Computed values

- Hf3Cu4Si2 (P-62m), neutral Hf-on-Cu antisite (12-fold site), 27-atom cell, from the pure elements: HSE06 hybrid DFT (remark: doubtful: it includes the strain energy of another functional's geometry) defect formation energy 1.7 eV